Calculated properties

Within PET-MAD-S 1.6 (machine-learned potential), AgBiMg [P4/nmm] (remark: without LO-TO splitting) is found to have an ω_max(Γ) of 173 cm-1.

Within DFT (PBEsol), KLi2O3PS [Cm] (remark: without LO-TO splitting) is found to have an ω_max(Γ) of 1046 cm-1.

Within DFT (PBEsol), GeTe4Zn2 [I-42m] (uniaxial strain ε = -1.5% along [100]) (remark: without LO-TO splitting) is found to have an ω_max(Γ) of 219 cm-1.

Within DFT (PBEsol), Ge3O8Sn [Pmmm] (remark: without LO-TO splitting) is found to have an ω_max(Γ) of 836 cm-1.

Within r2SCAN meta-GGA, Ga5AlP4As2 [P3m1] (+1% uniaxial strain along [11-20]) (remark: without LO-TO splitting) is found to have an ω_max(Γ) of 461 cm-1.

Within DFT (PBEsol), F6FeV [Fm-3m] (remark: not the ground state; doubtful: the cells may be in different spin or electronic states, so their differences needn't come from the stated change; without LO-TO splitting) is found to have an ω_max(Γ) of 546 cm-1.

Within SevenNet-l3i5 (machine-learned potential), ZrCoGe2Si2 [R3m] (remark: without LO-TO splitting) is found to have an ω_max(Γ) of 401 cm-1.

AsZr2 [I4/mmm] (+2% axial strain along [001] at fixed cross-section) was studied in HSE06 hybrid DFT (remark: without LO-TO splitting), where its ω_max(Γ) equals 306 cm-1.